First-principles data

Within PBEsol on HSE06 geometries, the $\mathrm{Mo_{i}}$ defect in GaN (charge +2, spin 1, about Cs symmetry, nucleus: Ga with 4 N at 1.93 to 1.96 Å, 3.88 Å from the atom with the most spin) is found to have a ⁶⁹Ga quadrupole coupling constant of 5.13 MHz and a spin density integrated over the atom's Voronoi cell of 0.017 electrons.

Within r2SCAN on HSE06 geometries, $\mathrm{Li_{Ga}}$-$\mathrm{Si_{Ga}}$ in β-Ga$_{2}$O$_{3}$ [C2/m, no. 12] (charge 0, spin 1/2, on the Ga site with 4 O at a mean 1.84 Å and the Ga site with 4 O at a mean 1.84 Å, about C1 symmetry, nucleus: Ga with 4 O at 1.81 to 1.89 Å, 1.89 Å from the atom with the most spin) is found to have a ⁶⁹Ga quadrupole coupling constant of -22.7 MHz and a spin density integrated over the atom's Voronoi cell of -0.007 electrons.